According to DFT-r2SCAN, a C–vacancy defect pair ($\mathrm{C_{As}}$–$\mathrm{v_{As}}$) in zincblende GaAs (charge +2, atom: As with 4 Ga at 2.39 to 2.50 Å, 4.0 Å from the defect) has a ground-state Bader charge of As of -0.65 e and a Bader charge difference Δq of As (defective minus pristine crystal) of 0.02 e.